Simulation summary

We ran DFT-HSE06 on an interstitial O defect in the near-interface region of a SiO2/4H-SiC(1-100) stack (0.0 Å into the 4H-SiC from interface 2, bonded to 1 C + 1 Si at charge +1, bonded to 2 Si at charge -2) (remark: one site in one model; its rebonding leaves an atom further out short of a bond; its depth differs with its charge) and found that its total spin moment in charge state -1 is 1 μB, its shortest bond length of the O atom, to Si, charge state -1 is 1.527 Å, its q_IAO(O), charge state -1 is -1.03 e and its maximum Hirshfeld spin moment on a single atom (C), charge state -1 is 0.58 μB.